Calculated properties

Crystal, Space group, Case, Functional, Remark, Result
reaction Ru(tmm)(CO)3(g) + SiH3N(CH3)2(g) → RuSi(s) + CH3NCH2(g) + 4/3 CH3CCH(g) + 3 CO(g) + 7/3 H2(g), -, tmm: trimethylenemethane, CCSD(T) with measured sublimation enthalpies and rev-vdW-DF2's formation energy of the solid, -, enthalpy of reaction at 298 K 3.09 eV
LaCuSn, P6₃/mmc, r2SCAN structure, HSE, -, average Fermi velocity 6.45 ×10⁵ m/s
Si(110) slab with one H adsorbed on each Si atom of the top layer, -, "Si2H6 adsorbed, 1.25 nm² cell", transition-state theory on HSE06-D3(BJ)//r2SCAN+rVV10, not checked against measurements, log10 of the rate constant for non-dissociative desorption in s⁻¹ at 150 °C 12.0; log10 of the rate constant for non-dissociative desorption in s⁻¹ at 250 °C 12.5; log10 of the rate constant for non-dissociative desorption in s⁻¹ at 350 °C 12.9; log10 of the rate constant for non-dissociative desorption in s⁻¹ at 450 °C 13.1
hydrogen-free silicon oxycarbide glass with 9 atomic percent carbon (simulated as Si₄₂C₁₀O₆₄), -, "reaction Si-C + H2 → Si-H + H-C of one molecule with one Si-C bond, at the bond with the lowest transition state found", PBE0-D3(BJ) on r2SCAN+rVV10 geometries, "barely checked against measurements; the glass is a bond-switching model; probably about 0.2 eV too low, to judge by coupled cluster on molecules", activation energy relative to the molecule's lowest-energy state next to the bond 1.57 eV
hafnium zirconate, Cmmm, point defect Na_{Hf}, r²SCAN, -, "net atomic charge of Na from Bader analysis, defect charge state -1 0.87 e; net atomic charge of Na from Bader analysis, defect charge state -3 0.87 e"
the Σ9 (552)/(-1-12)[1-10] asymmetric tilt grain boundary in CsCl-type IrAl, -, -, LAK + Landauer transport, the same calculation in r2SCAN missed its lab check on pure metals' clean boundaries; may not be converged, RA 14.9 fΩ m²; average reflection probability R 80.8 %; G/A (Landauer) 0.05413 ×10¹⁵ S/m²
first intermediate in the aqueous cleavage of the Ge-O bond of Ge(OGeH3)(OH)2-OGeH3 (a cluster model of GeO2) by H2O2 (keeping its O-O bond), -, "3 further explicit waters, etchant at 1 mol/L, associative path; at this point: adduct", B3LYP-D4/C-PCM, -, Ge–O_LG distance (LG: leaving group) 1.780 angstrom
a-HfO₂ on a-SiO₂, -, O atom (bonded to 1 Si at 1.63 Å and 2 Hf at 2.13 to 2.20 Å; 4.6 Å from the defect's centre; 1.0 Å into the amorphous HfO2 from the interface) at an O vacancy (charge -1; spin moment 1 μB; 3.1 Å into the amorphous SiO2 from the interface) in a stack, r2SCAN ΔSCF on HSE06 geometries, atoms' shifts narrowly missed their lab check; one small model of the interface; the mean of any spin-split line, oxygen 1s binding energy minus its average over the interior of the amorphous HfO₂ lacking the defect 0.59 eV
the reaction RuO4* → RuO3* + O* on Ru(0001) precovered with 7.9 CO per nm², -, 1.02 nm² cell, harmonic transition-state theory on optB88-vdW//rev-vdW-DF2, the same calculation in rev-vdW-DF2 missed its lab check on clean surfaces' barriers, "log10 of the reverse rate constant in s⁻¹ at 300 °C, per site at unit coverages 4.8; base-10 logarithm of the reaction probability per incident gas molecule at 300 °C, if not blocked by the layer 0.0"
amorphous Ga2O3, -, "O atom (bonded to 3 Ga; 2.73 Å from the defect) at an O vacancy holding one H (charge -1; as H on metal; the missing O was bonded to 3 Ga; nearest metals Ga at 1.6 Å, Ga at 1.6 Å, Ga at 2.1 Å, Ga at 3.3 Å and Ga at 3.4 Å)", r²SCAN, "not checked against measurements; a learned potential made the glass; metals trap two of the electrons, and in HSE06 such forms are almost never as stable as charge +1; without the cell's charged background, about 0.2 eV higher per unit of positive charge; with the core hole its sign may differ", "O 1s binding energy shift without final-state effects, relative to the O average in the defect-free film 0.04 eV; O 1s binding energy shift without final-state effects, relative to the same atom in the absence of the defect -0.05 eV"
gas-phase negative ion formation via e⁻ + MoHCl₄ → MoCl₄⁻ + H, -, -, ωB97M-V//ωB97X-D3(BJ), not checked against measurements, 0 K thermochemical limit for the reaction -1.69 eV
reaction CH₃N* → CH₂N* + H* on TiSi(210), -, -, non-spin-polarized r2SCAN+rVV10//rev-vdW-DF2, the same calculation in rev-vdW-DF2 missed its lab check; these minima needn't be the lowest, "activation barrier of the forward step, referenced to the local minimum just before the saddle point 0.791 eV; reverse activation barrier from the local minimum immediately after the transition state 0.141 eV"
amorphous ternary oxide containing gallium and zinc in a mole ratio of 2 to 1, -, "O atom (bonded to 3 Ga at 1.85 to 2.01 Å), defect-free, quenched sample 1", r2SCAN with semicore states, such values missed their lab check; a learned potential made the glass, oxygen-17 quadrupolar coupling C_Q 4.84 MHz
α-cristobalite SiO₂(101) with 4.9 Q³ silanols per nm², -, "ordered monolayer of the aminosilane C12H29NSi (O-H* + R-SiMe2(NMe2) → O-SiMe2R* + HNMe2, R = octyl), 2.45 molecules per nm², 2 per cell", rev-vdW-DF2, -, number of gauche dihedrals in the tail chains 0 per cell; average number of bonds anchoring the adsorbate to the surface 1 per molecule; average Si(molecule)–O(surface) bond distance 1.69 angstrom
HF* on Si-terminated PtSi(011) (setting with b < a < c), -, -, detailed balance with unit sticking on rev-vdW-DF2, this method missed its lab check on binding energies, log10 k_des (s⁻¹) at 200 °C 11.7; log10 k_des (s⁻¹) at 300 °C 12.0; log10 k_des (s⁻¹) at 400 °C 12.1
pair of neutral Na and Kr atoms in vacuum, -, "lowest electronic state found, spin-unrestricted", scalar-relativistic r2SCAN, -, net number of unpaired electrons at 3 Å 1; net number of unpaired electrons at 3.25 Å 1; net number of unpaired electrons at 3.5 Å 1
gas-phase ligand exchange between NbF₅ and AlH(CH₃)₂ to form NbHF₄ and Al(CH₃)₂F, -, -, PW6B95-D3(BJ)//ωB97X-D3(BJ), not checked against measurements, ΔrH(298 K) -36.8 kJ/mol
hexagonal lanthanum sesquioxide, -, "Hᵢ-V_{O} complex, in its lowest form at each charge", HSE, the spin is unsure; the supercell may bias an open shell's anisotropy; not checked against measurements, "lowest eigenvalue of the elastic dipole tensor in charge state -2, with the Fermi level at the VBM (positive for lattice expansion) 2.8 eV; intermediate principal double-force moment of the defect (elastic dipole, positive = expansive), charge -2, Fermi level at the top of the valence band 7.6 eV; elastic dipole tensor, max. principal value (q = -2, EF at VBM, > 0 for expansion) 7.6 eV"
"amorphous multicomponent oxide with In, Ga and Zn cations in a mole ratio of 1:1:2", -, "O atom (neighbours Ga at 1.91 Å (which has 3 O), Zn at 2.11 Å (4 O), In at 2.12 Å (5 O), In at 2.31 Å (6 O); 2.36 Å from the defect) at an O vacancy (charge 0; the missing O was bonded to 1 In, 1 Ga and 1 Zn; nearest metals Ga at 1.4 Å, In at 1.8 Å, Zn at 2.4 Å, Zn at 3.2 Å and Zn at 3.3 Å)", LAK ΔSCF on r2SCAN geometries, not checked against measurements; a learned potential made the glass, O 1s core-level binding energy shift relative to the O average in the defect-free film -0.65 eV
aqueous Ge-O scission with OH⁻ as the etching species (Ge(OH)₂F-OGe(OH)₃ cluster for GeO₂), -, "3 further explicit waters, etchant at 1 mol/L, associative path", ωB97M-V/C-PCM//B3LYP-D4, this method missed its lab check, maximum Gibbs energy rise from the reactants or any minimum to a later transition state at 25 °C 60.6 kJ/mol; log10 of the per-bond transition state theory rate in s⁻¹ at 25 °C in 1 M etchant 2.2
gaseous SnF4(NHMe2)⁻, -, "doublet, anion of: (dimethylamine)tetrafluorotin", ωB97X-D3(BJ), -, zero-point vibrational energy (ZPVE) 2.806 eV
elementary step CH₃CH(CH₂)OH* + * → CH₃C(CH₂)OH* + H* on Ni(111), -, -, RPBE//rev-vdW-DF2, -, energy barrier for the surface reaction from the adsorbed initial state 0.64 eV
Σ27 (115)[1-10] symmetric tilt grain boundary in diamond-cubic C, -, -, r²SCAN, a lower structure may exist, distance from the center of the largest interstitial hole to the nearest nucleus 2.05 angstrom
ruthenium monoaluminide, Pm-3m, "random distribution of interstitial hydrogen, 11.8 per 100 lattice sites", GGA-PBEsol, -, typical H–H NN distance 3.15 angstrom; typical shortest H–Al distance for each H atom 1.85 angstrom; typical shortest H–Ru distance for each H atom 1.68 angstrom; typical Al–Al NN distance 2.92 angstrom; typical shortest Al–Ru distance for each Al atom 2.56 angstrom; typical Ru–Ru NN distance 2.95 angstrom
SiC, P63mc, "recoiling Si atom, 4H polytype, on one of the polytype's inequivalent sites, bonded to 4 C, 192-atom cell at 0 K, kicked along [0.83 -1 0.17 -0.06], 51° from pointing at a bonded neighbour, on a line that passes 0.6 Å from the C atom 3.6 Å ahead, one trajectory after a recoil of 51.4 eV", r2SCAN molecular dynamics, -, E_kin of the PKA at 415.77 fs 0.04 eV
Fe-doped wurtzite GaN with Fe on 25% of cation sites, -, "stress-free, one quasi-random Ga36Fe12N48 cell", r²SCAN, "not checked against measurements; the gap is narrow, which makes responses unsure; an electronic state is unsure", "clamped static relative permittivity perpendicular to the c axis 11.02; c-axis static dielectric constant, strain-clamped 12.44"
8-formula-unit perovskite SrTiO₃ cell containing 1 Sc in place of Ti and 1 H on interstitial sites, -, "lowest arrangement found, stress-free, space group P1", r2SCAN+rVV10, not checked against measurements, O character of the VBM 0.97; titanium character of the conduction-band-edge states 0.95
CH₃OH* on Al-terminated Al₃Ta(110), -, -, RPBE//rev-vdW-DF2, the same calculation in rev-vdW-DF2 missed its lab check, "energy of adsorption (negative = exothermic) -0.29 eV; reaction energy to form it from the gases CH₄, H₂O and H₂ 1.00 eV"
"amorphous multicomponent oxide with In, Ga and Zn cations in a mole ratio of 10:1:1", -, "O atom (bonded to 4 In; 3.74 Å from the defect) at an O vacancy holding two H (charge +2; as one H on metal and a hydroxyl; the missing O was bonded to 3 In; nearest metals In at 1.8 Å, In at 2.3 Å, In at 2.3 Å, In at 3.2 Å and In at 3.6 Å)", LAK on r2SCAN geometries, such values missed their lab check; a learned potential made the glass, oxygen-17 quadrupolar coupling C_Q 2.70 MHz
aqueous cleavage of the Si-O bond of Si(CH3)3-OSi(OH)3 (a cluster model of a silylated oxide or low-k film) by water, -, "3 further explicit waters, in pure water, direct path with no adduct", r2SCAN-D4/SMD//B3LYP-D4, this method missed its lab check; the change with temperature is unreliable, log10 of the per-bond transition state theory rate in s⁻¹ at 80 °C in pure H2O -10.1; log10 of the per-bond transition state theory rate in s⁻¹ at 160 °C in pure H2O -7.3
"one Y atom on free-standing monolayer 1H-MoS2 with two S vacancies, one in each face and as close as they can be", -, -, rev-vdW-DF2 on r2SCAN+rVV10 geometries, the same calculation in r2SCAN+rVV10 missed its lab check, "adsorption energy at the most stable site, relative to the isolated atom (positive = bound) 5.19 eV; ΔETS for atom permeation, referenced to the gas-phase atom -0.25 eV; energy at the most stable site relative to an adatom on the pristine sheet -2.66 eV; energy at the top of the pass-through path measured from the adatom state on the pristine monolayer 2.29 eV"
"MoO₂Cl₂ on the clean TiN(111) surface, Ti-terminated", -, "coverage 1.08 per nm², intact", r2SCAN+rVV10, "partly dissociated, with a bond stretched by over 18%; the slab's magnetism is unchecked; the slab's magnetism is probably much exaggerated; at best metastable, as a reacted form is lower in r2SCAN+rVV10", "E_def,surf 0.57 eV; adsorbate distortion energy 7.79 eV; interaction energy of the deformed adsorbate and surface -16.35 eV; adsorption energy contribution from nonlocal vdW correlation -0.58 eV; change in zero-point energy upon adsorption -0.01 eV; highest harmonic wavenumber of the adsorbate 513 cm⁻¹"